Simulation summary

When a neutral Fe-on-Ni antisite defect (site 4 of 4) in Ni7CoFe4 [P-1, triclinic] (24-atom simulation cell, with respect to the elemental phases) is calculated with DFT (r2SCAN), the formation energy E_f is 0.01 eV.

We ran DFT-PBEsol on the neutral As vacancy (site 1 of 2) in ordered AlAs0.5Sb0.5 [P3m1, trigonal] (32-atom simulation cell, with respect to the elemental phases) and found that its formation energy E_f is 3.39 eV.

We ran PET-OMat-S (machine-learned potential) on the neutral Ni vacancy in Ni4Pd8La [I4/mmm, tetragonal] (26-atom simulation cell, with respect to the elemental phases) and found that its formation energy E_f is 1.06 eV.

When a neutral F interstitial defect in TiHf2GeO8 [P2/m, monoclinic] (24-atom simulation cell, with respect to the elemental phases) is calculated with MS0 (remark: doubtful: it includes the strain energy of another functional's geometry), the formation energy E_f is 1.78 eV.

We ran DFT (LDA) on a neutral Ge vacancy (site 3 of 11) in Ge11Si [Pm] (48-atom cell, Si-rich) (remark: doubtful: it includes the strain energy of another functional's geometry) and found that its formation energy E_f is 2.80 eV.

We ran hybrid DFT (HSE06) on the neutral Pt vacancy (5-fold site) in Ga2Pt2Ba [P4/nmm, tetragonal] (30-atom simulation cell, with respect to the elemental phases) (remark: doubtful: it includes the strain energy of another functional's geometry) and found that its formation energy E_f is 2.17 eV.

When a neutral Sc-on-Y antisite defect (site 1 of 4) in ordered Y3Sc0.5Al0.5N4 [P2/m, monoclinic] (32-atom simulation cell, with respect to the elemental phases) is calculated with DFT-PBEsol, the formation energy E_f is -0.33 eV.

We ran DFT (r2SCAN) on a neutral Cr-on-Ca antisite defect in TaCrCa2O6 [C2/m, monoclinic] (40-atom simulation cell, with respect to the elemental phases) (remark: not the ground state) and found that its formation energy E_f is 4.41 eV.

We ran hybrid DFT (HSE06) on a neutral Cu interstitial in BaLaF5 [C2/c] (28-atom cell, from the pure elements) and found that its formation energy E_f is 4.37 eV.

When the neutral Ir vacancy in RhIrTiMg [F-43m, cubic] (32-atom simulation cell, with respect to the elemental phases) is calculated with DFT (r2SCAN), the formation energy E_f is 2.93 eV.

We ran DFT (r2SCAN) on a neutral Ni-on-Sn antisite defect in SnNiPtSc [F-43m, cubic] (32-atom simulation cell, with respect to the elemental phases) and found that its formation energy E_f is 1.14 eV.

When the neutral Cu vacancy in cubic perovskite potassium copper fluoride (40-atom simulation cell, with respect to the elemental phases) is calculated with DFT (r2SCAN) (remark: doubtful), the formation energy E_f is 2.11 eV.

When a neutral O interstitial defect in CrMg6S8 [Fm-3m, cubic] (30-atom simulation cell, with respect to the elemental phases) is calculated with hybrid DFT (HSE06) (remark: doubtful: it includes the strain energy of another functional's geometry), the formation energy E_f is -0.94 eV.

We ran DFT (r2SCAN) on a neutral Li interstitial defect in MnBaS2O8 [P321, trigonal] (36-atom simulation cell, with respect to the elemental phases) and found that its formation energy E_f is 0.93 eV.

We ran DFT (r2SCAN) on a neutral H interstitial defect in Pt9Mn2W [P4/mmm, tetragonal] (24-atom simulation cell, with respect to the elemental phases) and found that its formation energy E_f is 0.48 eV.

We ran DFT-PBEsol on the neutral Pt vacancy (site 4 of 4) in Pt5Mn3 [P2/m, monoclinic] (32-atom cell, Mn-rich growth conditions) and found that its formation energy E_f is 1.66 eV.